Within vdW-DF2, a neutral Se vacancy (site 2 of 2) in KBiSe2 (R3m) (28-atom cell, from the pure elements) is found to have an E_f of 2.09 eV.
A Sᵢ (q = 0) center in triclinic Zn₆S₅Se (P1, no. 1) (36-atom cell, from the pure elements) was studied in DFT-PBEsol, where its E_f equals 2.10 eV.
An Oᵢ (q = 0) center in tetragonal La₇Bi₂SbN₂ (I4/mmm, no. 139) (24-atom cell, from the pure elements) was studied in DFT-HSE06 (remark: doubtful: it includes the strain energy of another functional's geometry), where its E_f equals -3.93 eV.
Within MS-PBEl, a Ga_Y (q = 0) center in tetragonal YGa₅Al (P4/mmm, no. 123) (28-atom cell, from the pure elements) (remark: doubtful: it includes the strain energy of another functional's geometry) is found to have an E_f of 2.38 eV.
Within MACE-MPA-0 (machine-learned potential), a neutral Ir-on-Y antisite in Y3Ir2In4 (P-6) (27-atom cell, from the pure elements) is found to have an E_f of 3.18 eV.
A v_Bi (q = 0) center (4-fold site) in orthorhombic Bi₂OS₂ (Cmc2₁, no. 36) (30-atom cell, from the pure elements) was studied in DFT-r2SCAN, where its E_f equals 3.65 eV.
A v_Ga (q = 0) center (site 2 of 5) in monoclinic Ga₅AlAs₃Sb₃ (Pm, no. 6) (24-atom cell, from the pure elements) was studied in SOGGA (remark: doubtful: it includes the strain energy of another functional's geometry), where its E_f equals 2.10 eV.
Within r²SCAN+D3(BJ)-ATM, a Ta_Sn (q = 0) center in trigonal TaSn₂ (P3₁12, no. 151) (27-atom cell, Ta-rich) (remark: doubtful: it includes the strain energy of another functional's geometry) is found to have an E_f of 0.61 eV.